First-principles data

DFT (r2SCAN) gives the (11-20) surface of MoN in P63/mmc (7.0 Å film) a near-Fermi-level density of states (DOS, window half-width ≈ 0.2 eV) of 0.563 states/eV per atom.
DFT (r2SCAN) predicts that N substituting for O in stishovite (SiO2) in P42/mnm (1 in 16) (remark: doubtful) has a largest local magnetic moment (spin contribution) of 0.597 μB.
DFT (PBE) gives CdSnHg<sub>2</sub>Te<sub>4</sub> in P4/mmm an atomic volume of 30.2 Å³/atom.
DFT (PBE) predicts that a F<sub>i</sub><sup>0</sup> center in graphite (C) in P6<sub>3</sub>/mmc (48-atom cell) (remark: doubtful: the moment doesn't fit the electron count, so bands are partly filled on this k-mesh) has a calculated occupied-unoccupied gap of 0.000 eV.
HSE06@PBE predicts that Ta<sub>2</sub>O<sub>5</sub>(010) in Cmmm (6.5 Å film) has a calculated E<sub>g</sub> of 3.83 eV. When bulk Ta2O5 (phase not stated) is measured, the band gap is 3.9 eV.
DFT (PBEsol) gives Mg<sub>2</sub>OsH<sub>6</sub>(111) in Fm-3m (3.8 Å film) an E<sub>vac</sub> − E<sub>VBM</sub> of 5.30 eV.
DFT (r2SCAN) gives InGa<sub>2</sub>PAs<sub>2</sub>(11-20) in P3m1 (8.2 Å film) a surface formation energy of 0.61 J/m^2.
DFT (r2SCAN) gives a (001) film of CuZr2 (about 11 Å thick) a vacuum work function of 3.85 eV.